Simulation summary

Formula; Theory; Shortest adsorbate-to-substrate Ni–Si bond distance [Å]; Shortest Ni_ads–Ni_surf distance [Å]; Shortest adsorbate-to-substrate I–Ni bond distance [Å]; Ni-I bond length of the adsorbed species [Å]
NiI adsorbate on a Ni/Si-terminated NiSi(010) slab (bulk axes b < a < c); rev-vdW-DF2; 2.19; 2.48; 2.70; 2.52